Calculated properties

Q: What does PBE give for rhombohedral potassium bismuthate in R-3c, No. 167?
A: The lattice constant a is 6.048 Å, the lattice constant c is 14.55 Å, the density is 6.401 g/cm³, the mean distance to the nearest neighbour is 2.260 Å and the shortest distance between two atoms is 2.150 Å.